[MACE-MPA-0 (machine-learned potential)] Y2Zr3Al3 (space group Amm2), +1% biaxial strain in the (010) plane (remark: doubtful: it relaxed to a cell whose proportions differ from the given one's by over 8%): strain energy per atom = 0.401 meV atom⁻¹, average in-plane stress (σ_xx + σ_yy)/2 (tensile > 0) = 0.295 GPa
[rigid-ion Morse (force field)] monoclinic ZnSiO₃ (space group C2/m), uniaxial strain ∥ [010]: +1% (remark: doubtful: it relaxed to a cell whose proportions differ from the given one's by over 8%): strain energy per atom = 0.586 meV atom⁻¹, uniaxial normal stress (compression negative) = 1.742 GPa
[PET-OMAD-S (machine-learned potential)] rock-salt LiCl (space group Fm-3m), +2.4% biaxial strain in the (110) plane: strain energy per atom = 4.068 meV atom⁻¹, average in-plane stress (σ_xx + σ_yy)/2 (tensile > 0) = 1.634 GPa
[rigid-ion Morse (force field)] monoclinic Al₂GeSiO₇ (space group Cm), (001) plane strained biaxially by -1.5%: strain energy per atom = 5.350 meV atom⁻¹, average in-plane stress (σ_xx + σ_yy)/2 (tensile > 0) = -5.689 GPa
[PET-OMat-S+D3(BJ) (machine-learned potential)] Zr3GeO8 (space group I-42m), +2.4% biaxial strain in the (001) plane: strain energy per atom = 17.89 meV atom⁻¹, average in-plane stress (σ_xx + σ_yy)/2 (tensile > 0) = 10.51 GPa
[LDA] monoclinic ordered GeS₀.₅Te₀.₅ (space group Pm), (001) plane strained biaxially by -1.6%: strain energy per atom = 4.818 meV atom⁻¹, average in-plane stress (σ_xx + σ_yy)/2 (tensile > 0) = -2.090 GPa
[PBE] InSbTe₃, freestanding sheet, uniaxial strain of -2% parallel to the shortest primitive vector (remark: doubtful: the cells may differ in a second way, such as a distortion that only some of them made, so their differences needn't come from the stated change): strain energy per atom = -1.448 meV atom⁻¹, uniaxial stress (tension positive) = -0.365 N/m
[LDA] monoclinic ordered Ge₀.₃₇₅Si₀.₆₂₅ (space group Cm), uniaxial strain ∥ [100]: +1.5%: strain energy per atom = 2.355 meV atom⁻¹, uniaxial normal stress (compression negative) = 2.422 GPa
[LDA] HgZnS2 (space group P3m1), -0.8% biaxial strain in the (0001) plane: strain energy per atom = 1.059 meV atom⁻¹, average in-plane stress (σ_xx + σ_yy)/2 (tensile > 0) = -0.887 GPa
[PET-OMat-S+D3(BJ) (machine-learned potential)] pyrite-type MgTe₂, (111) plane strained biaxially by +0.75%: strain energy per atom = 0.875 meV atom⁻¹, average in-plane stress (σ_xx + σ_yy)/2 (tensile > 0) = 0.644 GPa
[r²SCAN] trigonal ordered HgS₀.₅Se₀.₅ (space group P3m1), (0001) plane strained biaxially by -2.4%: strain energy per atom = 8.570 meV atom⁻¹, average in-plane stress (σ_xx + σ_yy)/2 (tensile > 0) = -1.996 GPa
[r2SCAN+rVV10] trigonal Te, uniaxial strain ∥ [0001]: +2.4%: strain energy per atom = 2.913 meV atom⁻¹, uniaxial normal stress (compression negative) = 1.182 GPa
[LDA (VWN)] tetragonal Mn₂FeCo (space group P4/mmm), uniaxial strain ∥ [001]: +2% (remark: doubtful: it includes the strain energy of another functional's geometry): strain energy per atom = 4.524 meV atom⁻¹
[Stillinger-Weber (force field)] CdHg2Zn2Te5 (space group Imm2), +2.25% uniaxial strain along [100]: strain energy per atom = 2.650 meV atom⁻¹, uniaxial normal stress (compression negative) = 1.211 GPa
[PBEsol] trigonal ordered Cd₀.₅Zn₀.₅O (space group P3m1), (0001) plane strained biaxially by -1.5%: strain energy per atom = 3.020 meV atom⁻¹, average in-plane stress (σ_xx + σ_yy)/2 (tensile > 0) = -2.195 GPa
[PBE] ZnGePAs (space group I212121), +2% uniaxial strain along [010]: strain energy per atom = 2.110 meV atom⁻¹, uniaxial normal stress (compression negative) = 1.594 GPa
[vdW-DF-C09] monoclinic ordered SrHf₀.₅Zr₀.₅N₂ (space group C2/m), uniaxial strain ∥ [100]: +3%: strain energy per atom = 12.69 meV atom⁻¹, uniaxial normal stress (compression negative) = 9.505 GPa
[EAM (force field)] rhombohedral AlCu (space group R-3m), (10-10) biaxial strain, ε_∥ = +1%, ε_⊥ = 0: strain energy per atom = 3.127 meV atom⁻¹, average in-plane stress (σ_xx + σ_yy)/2 (tensile > 0) = 3.656 GPa
[MACE-MPA-0 (machine-learned potential)] monoclinic PdCrO₂ (space group C2/m), uniaxial strain ∥ [010]: -3%: strain energy per atom = 5.962 meV atom⁻¹, uniaxial normal stress (compression negative) = -5.339 GPa
[PBEsol] monoclinic Cd₂ZnSSe₂ (space group Cm), (100) biaxial strain, ε_∥ = +2%, ε_⊥ = 0: strain energy per atom = 7.386 meV atom⁻¹, average in-plane stress (σ_xx + σ_yy)/2 (tensile > 0) = 2.399 GPa
[r²SCAN] trigonal ordered Mg₀.₅Zn₀.₅S₀.₅Se₀.₅ (space group P3m1), (0001) plane strained biaxially by +1%: strain energy per atom = 1.455 meV atom⁻¹, average in-plane stress (σ_xx + σ_yy)/2 (tensile > 0) = 1.074 GPa
[PET-OMat-S+D3(BJ) (machine-learned potential)] hexagonal ordered W₀.₅Mo₀.₅S₂ (space group P-6m2), (0001) plane strained biaxially by +2%: strain energy per atom = 11.43 meV atom⁻¹, average in-plane stress (σ_xx + σ_yy)/2 (tensile > 0) = 5.088 GPa
[PBEsol] cubic WO₃ (space group Pm-3m), -4.5% axial strain along [001] at fixed cross-section: strain energy per atom = 67.39 meV atom⁻¹, uniaxial normal stress (compression negative) = -37.02 GPa
[PBE] monoclinic In₂GeSiO₇ (space group Cm), (001) biaxial strain, ε_∥ = +3.6%, ε_⊥ = 0: strain energy per atom = 27.20 meV atom⁻¹, average in-plane stress (σ_xx + σ_yy)/2 (tensile > 0) = 9.142 GPa
[optB88-vdW] orthorhombic ordered In₀.₅Al₀.₅P₀.₅Sb₀.₅ (space group Pmm2), uniaxial strain ∥ [100]: +2.25%: strain energy per atom = 3.398 meV atom⁻¹, uniaxial normal stress (compression negative) = 1.677 GPa
[PBEsol+D3(BJ)] rhombohedral KLuS₂ (space group R-3m), (10-10) plane strained biaxially by +1.5%: strain energy per atom = 3.562 meV atom⁻¹, average in-plane stress (σ_xx + σ_yy)/2 (tensile > 0) = 1.620 GPa
[PET-OMAD-S (machine-learned potential)] monoclinic HfTa₂Nb₂C₅ (space group Cm), (001) plane strained biaxially by -0.8%: strain energy per atom = 2.520 meV atom⁻¹, average in-plane stress (σ_xx + σ_yy)/2 (tensile > 0) = -4.522 GPa
[PBE] Ba2BiTaO6 (space group R-3), +2% biaxial strain in the (0001) plane, other dimensions held: strain energy per atom = 10.73 meV atom⁻¹, average in-plane stress (σ_xx + σ_yy)/2 (tensile > 0) = 5.317 GPa
[PET-MAD-S 1.6+D3(BJ) (machine-learned potential)] orthorhombic Ta₂O₅ (space group Cmmm), (100) plane strained biaxially by +1%: strain energy per atom = 4.121 meV atom⁻¹, average in-plane stress (σ_xx + σ_yy)/2 (tensile > 0) = 4.705 GPa
[MACE-MPA-0 (machine-learned potential)] orthorhombic Cs₂AgTaS₄ (space group Fddd), uniaxial strain ∥ [001]: +1%: strain energy per atom = 0.196 meV atom⁻¹, uniaxial normal stress (compression negative) = 0.179 GPa
[PET-MAD-S 1.6 (machine-learned potential)] orthorhombic TiMo₃N₂ (space group Imm2), (001) plane strained biaxially by -1%: strain energy per atom = 3.571 meV atom⁻¹, average in-plane stress (σ_xx + σ_yy)/2 (tensile > 0) = -4.839 GPa
[GFN1-xTB (tight binding)] tetragonal ordered Ge₀.₅Si₂.₅N₄ (space group I-4), uniaxial strain ∥ [110]: -1.5%: strain energy per atom = 2.070 meV atom⁻¹, uniaxial normal stress (compression negative) = -4.113 GPa